Compound, Space group, System, Functional, Remark, Result
HCOOH* → COOH* + H* on acac-precovered Mo(110) (2.3 acac/nm²), -, "1.75 nm² cell, acac: acetylacetonate", RPBE//rev-vdW-DF2, "the layer has a lower arrangement that the search missed; the saddle is mainly another motion than the bond's breaking; the reactant is unbound in this method, so this means little", activation barrier from the adsorbed reactant 0.01 eV
β-Si3N4(0001) with 6.0 NH2/nm² and 6.0 NH/nm², -, "band of the antisymmetric stretch of H bonded to two B (one mode per cell) at the reacting site after the step N-H* + B2H6 → N-B2H5* + H2, cell area 1.5 nm²", rev-vdW-DF2, not checked against measurements; the product may have lower forms, "infrared intensity (per cell, field normal to the surface) 1.4 km/mol"
"chlorinated monoclinic HfO2(-111), with 2.3 terminal Cl and 6.9 bridging Cl per nm²", -, "recoil ejection of HfCl from the surface, kick along the outward normal to the group HfCl as a whole with ligands that it shared with its neighbours, which has 6 Hf-O, 1 Hf-Cl and 1 Cl-Hf bonds to the surface and whose Hf lies 2.88 Å below the highest atom, 1.31 nm² cell at 0 K", r²SCAN molecular dynamics, "not checked against measurements; it probably comes clear as an ion, and the cost of making it neutral is counted; may be off, as the trajectory didn't conserve energy well; it passes close to another atom; the threshold for a recoil of one of its atoms alone could be quite different", threshold recoil energy (at which the Hf leaves as HfCl3O) 15.6 eV
C2H5* dissociating to CH3CH* + H* on Al/Cu-terminated η2-CuAl(001) (b < c < a), -, -, rev-vdW-DF2, not checked against measurements, reaction energy (each species adsorbed separately) 0.54 eV
decomposition of surface-bound CH3CH2I to surface-bound C2H5 and I on Rh(111) with 9.9 coadsorbed CO per nm², -, surface cell area 1.01 nm², harmonic transition-state theory on rev-vdW-DF2, this method missed its lab check on clean surfaces' barriers, "log10 of the forward rate constant in s⁻¹ (200 °C) 3.5; log10 of the forward rate constant in s⁻¹ (300 °C) 5.0; log10 of the forward rate constant in s⁻¹ (400 °C) 6.2; log10 of the backward rate constant in s⁻¹ (300 °C, per site at unit coverages) 4.8"
amorphous In-Zn-O with In:Zn = 1:3, -, "Zn atom (neighbours O at 2.01, 2.06, 2.10 and 2.25 Å; H at 1.63 Å; nearest metal Zn at 3.14 Å; 1.63 Å from the defect) at an O vacancy with one H 2.1 Å away (charge -1; as H on metal; the missing O was bonded to 2 In and 2 Zn; the metals nearest to the vacant site are Zn at 1.7 Å, In at 2.0 Å, Zn at 2.3 Å, In at 2.6 Å and Zn at 2.6 Å)", r2SCAN, "not checked against measurements; a learned potential made the glass; it may ionize in a larger cell; metals trap two of the electrons, and in HSE06 such forms are almost never as stable as charge +1; without the cell's charged background, about 0.2 eV higher per unit of positive charge; with the core hole its sign may differ", initial-state Zn 1s binding-energy shift (relative to its element's mean in the defect-free film) 0.11 eV; initial-state Zn 1s binding-energy shift (relative to the same atom without the defect) -0.04 eV
ZrO2, Pca21, Gd on Zr's site, HSE06, the host's gap may be too narrow; not checked against measurements; 4f levels left out, transition level above valence band (+1/-1) 0.80 eV
3C-SiC, -, "point defect B_Si, μ_tot(q = 0) = 1 μB, μ_tot(q = -1) = 0 μB", HSE06, "such barriers missed their lab check, and real ones can be far lower", classical capture barrier from the configuration-coordinate curves (electron capture at charge 0) 0.13 eV
amorphous In-Zn-O with In:Zn = 2:1, -, "O atom (bonded to 2 In and 1 Zn; 3.23 Å from the defect) at interstitial H (charge -1; as H on metal; nearest metals In at 1.8 Å, Zn at 2.2 Å, Zn at 2.5 Å, In at 2.7 Å and In at 3.0 Å)", HSE06 on r²SCAN geometries, such values missed their lab check; a learned potential made the glass; usually not the lowest form at this charge; includes a lasting rearrangement of the glass, quadrupole coupling C_Q of ¹⁷O 5.42 MHz
hexagonal GaN, -, "Li_Ga-Al_Ga, μ_tot(q = -1) = 1 μB, μ_tot(q = -2) = 0 μB", r2SCAN, this method missed its lab check, transition level above valence band (-1/-2) 0.70 eV; transition level below conduction band (-1/-2) 1.66 eV
hydroxylated (101) face of α-cristobalite SiO2 with 4.9 OH nm⁻² present as single silanols, -, "band of the Si-O stretch of OH bonded to Si (mixed with the bend of OH bonded to Si; motion of the slab's own bonds; one mode per cell) at the reacting site before the step O-MoCl3(OH)* + H2O → O-MoCl2(OH)2* + HCl (earlier: MoCl5 binds at O-H and loses Cl as HCl, then H2O replaces the grafted group's Cl with OH, releasing HCl), cell area 1.6 nm²", PBEsol, not checked against measurements, "infrared intensity (per cell, field normal to the surface) 23 km/mol"
diamond-cubic Ge, Fd-3m, "Si on Ge's site next to interstitial F, at the measured lattice, charge -1, C3v symmetry, atom: the defect's F, with 1 Si and 9 Ge as neighbours", r2SCAN, the cell may be too small; may depend on the cell's size and k-points, "single-atom (Einstein) wavenumber (stiffest axis, with all other atoms held) 379 cm-1; single-atom (Einstein) wavenumber (middle axis, with all other atoms held) 253 cm-1; single-atom (Einstein) wavenumber (softest axis, with all other atoms held) 252 cm-1"
alpha-Al2O3, R-3c, "La on Al's site next to La on Al's site, charge +1, spin 1/2, about C1 symmetry, nucleus: O with 3 Al at 1.87 to 1.97 Å and 1 La at 2.64 Å, with the most spin", HSE06, -, net p spin on the atom (in its PAW sphere) 0.421 electrons
amorphous In-Zn oxide (In:Zn = 1:2), -, "O atom (bonded to 2 In and 1 Zn; to 2 In and 2 Zn without the defect; 2.94 Å from the defect) at interstitial H (charge -1; as a hydroxyl; nearest metals Zn at 2.5 Å, Zn at 2.5 Å, In at 2.7 Å, In at 2.9 Å and Zn at 3.0 Å)", LAK on r²SCAN geometries, "such values missed their lab check; a learned potential made the glass; it may ionize in a larger cell; metals trap two of the electrons, and in HSE06 such forms are almost never as stable as charge +1; includes a lasting rearrangement of the glass", quadrupole coupling C_Q of ¹⁷O 3.28 MHz
amorphous In-Zn oxide (In:Zn = 1:5), -, "Zn atom (bonded to 4 O; 3.43 Å from the defect) at an O vacancy holding one H (charge -1; as H on metal; the missing O was bonded to 2 In and 2 Zn; nearest metals Zn at 1.8 Å, In at 2.3 Å, In at 2.4 Å, Zn at 2.7 Å and Zn at 3.6 Å)", r2SCAN, "such values missed their lab check; a learned potential made the glass; it may ionize in a larger cell; metals trap two of the electrons, and in HSE06 such forms are almost never as stable as charge +1", quadrupole coupling C_Q of ⁶⁷Zn 13.9 MHz; field-gradient asymmetry η 0.29
clean bixbyite In2O3(111) surface, -, "C atom (bonded to H, O and 2 C) of intact adsorbed iPrOH, coverage 0.56 × 10¹⁴ cm⁻²", PBEsol ΔSCF on r²SCAN+rVV10 geometries, not checked against measurements, "core-level C 1s binding-energy shift (relative to C bonded to H, O and 2 C in gaseous iPrOH) -0.25 eV"